{"formula": "BaYBi", "sg": "I4/mmm", "xc": "LAK", "electronic DOS in a window of about ±0.2 eV centered on the Fermi energy [states/eV per atom]": 1.331}
{"formula": "krypton", "sg": "#225", "case": "at 1 GPa", "measured": "Kr (solid, Fm-3m) at ambient pressure: electron mass = 0.5 m_e (from Wannier series of methyl iodide impurity, impurity absorption spectra)", "xc": "HSE06+D3", "conduction-band effective mass [m₀]": 0.44}
{"formula": "Mg₃TeSe₂", "sg": "#71", "case": "+2% biaxial strain in the (010) plane, other dimensions held", "xc": "GLLB-SC", "directionally averaged hole effective mass (harmonic mean) [m₀]": 0.567}
{"formula": "AuIF6", "sg": "Immm", "xc": "GGA-PBEsol", "remark": "without LO-TO splitting", "top zone-centre optical mode [cm⁻¹]": 441}